Computed values

SnHf<sub>2</sub>Se<sub>6</sub> (#164), (0001)-plane biaxial strain: +0.5% by r2SCAN+D3(BJ) -> volume 25.8 A^3/atom
Ti<sub>2</sub>CCl<sub>2</sub> MXene by HSE06+D3(BJ) -> softest optical mode frequency at q = 0 (negative if unstable) 154.4 cm⁻¹